- ordered Ta₁.₅Nb₁.₅Sn (R3̄): DFT-PBE calculated density 11.69 g/cc, cohesive energy Ec 6.57 eV atom⁻¹, total density of states (TDOS) at EF 1.49 per eV per atom
- Ba₂Mg₂Bi₂O (I4/mmm): r2SCAN+rVV10 calculated density 6.42 g/cc, E_hull (compound itself excluded from the hull) 218 meV atom⁻¹, cohesive energy Ec 3.67 eV atom⁻¹
- V₃F₈ (R3̄): r2SCAN+U calculated density 3.82 g/cc, E_hull (compound itself excluded from the hull) 47 meV atom⁻¹, total density of states (TDOS) at EF 0.27 per eV per atom
- SbBO₄ (I4₁/amd): DFT-r2SCAN calculated density 6.06 g/cc, cohesive energy Ec 5.14 eV atom⁻¹
- Be₆B₂O₉ (C2): DFT-r2SCAN calculated density 3.13 g/cc, cohesive energy Ec 6.38 eV atom⁻¹
- ordered ZnSe₀.₂₅S₀.₇₅ (P4̄3m): r2SCAN+rVV10 calculated density 4.51 g/cc, E_hull (compound itself excluded from the hull) 8 meV atom⁻¹, cohesive energy Ec 3.25 eV atom⁻¹
- Na₃TlBr₄ (Pm3̄m): r2SCAN+rVV10 calculated density 4.17 g/cc, E_hull (compound itself excluded from the hull) 68 meV atom⁻¹, cohesive energy Ec 2.98 eV atom⁻¹
- Li₇ZnB₃N₆ (C2): r2SCAN+rVV10 calculated density 2.30 g/cc, cohesive energy Ec 4.44 eV atom⁻¹
- K₂MgSiS₄ (I4̄): r2SCAN+rVV10 calculated density 2.15 g/cc, E_hull (compound itself excluded from the hull) 44 meV atom⁻¹, cohesive energy Ec 3.96 eV atom⁻¹
- CuTi₃S₆ (R3̄): DFT-r2SCAN calculated density 3.75 g/cc, E_hull (compound itself excluded from the hull) 32 meV atom⁻¹, cohesive energy Ec 4.94 eV atom⁻¹, total density of states (TDOS) at EF 0.39 per eV per atom
- CaLa₂O₄ (R3̄m): DFT-PBE calculated density 5.57 g/cc, cohesive energy Ec 6.46 eV atom⁻¹
- Os₂WTe₃ (P4/mmm): DFT-r2SCAN calculated density 11.18 g/cc, E_hull (compound itself excluded from the hull) 1595 meV atom⁻¹, cohesive energy Ec 3.69 eV atom⁻¹, total density of states (TDOS) at EF 1.07 per eV per atom